When the sodium-aluminum pair (Na_i–Al_Si) in alpha-quartz SiO2 (minimum-energy configuration at every charge state) is calculated with DD-r2SCAN (remark: the supercell may bias an open shell's anisotropy; not checked against measurements), the strain derivative of the defect formation energy, dE_f/dε, for biaxial tension in the (001) plane, q = +1, EF at the VBM is -106 meV/%, the strain derivative of the defect formation energy for uniaxial stress along [100] (tensile strain positive), charge state +1, EF at the VBM, minimum over defect orientations is -73 meV/% and the upper limit over orientations of the formation energy vs. tensile strain slope, uniaxial stress along [100], charge +1, Fermi energy at the valence band edge is 7 meV/%.